First-principles data

Compound, System, Functional, Remark, Distance from the attacked As to the leaving Se [Å], Distance from the attacked As to the molecule's F [Å], Distance from the molecule's F to the transferred H [Å], Distance from the leaving Se to the transferred H [Å]
a-As2Se3, "reaction As-Se + HF → As-F + H-Se of one molecule with one As-Se bond, before reaction, molecule adjacent to a single bond of length 2.49 Å selected for low TS energy, target As bound to 3 Se, departing Se bound to 2 As with a bond angle of 90°", r2SCAN+rVV10, a learned potential made the glass, 2.64, 3.30, 0.97, 2.14